[r²SCAN+U shifted to the HSE06 gap] Zn2Al3CrO8 (space group R-3m, rhombohedral): refractive index at long wavelengths = 1.82, electronic permittivity = 3.30, refractive index at 589 nm = 1.84, birefringence at long wavelengths = 0.050, birefringence at 589 nm = 0.054, Abbe number = 54
[r2SCAN meta-GGA] CaYPdCu (space group Amm2, orthorhombic): electrons per atom (filled shells, Y 4d) = 2.0, band centre from the Fermi level (filled shells, Y 4d) = -2.03 eV, electrons per atom (filled shells, Pd 4d) = 9.5, band centre from the Fermi level (filled shells, Pd 4d) = -3.37 eV, electrons per atom (filled shells, Cu 3d) = 9.8, band centre from the Fermi level (filled shells, Cu 3d) = -3.04 eV
[r²SCAN + spin-orbit coupling] La(OH)2F (space group P21/m, monoclinic): r2SCAN gap with the coupling = 5.10 eV
[r2SCAN meta-GGA] Mg4CdIn3 (space group P4/mmm, tetragonal): theoretical band gap = 0.00 eV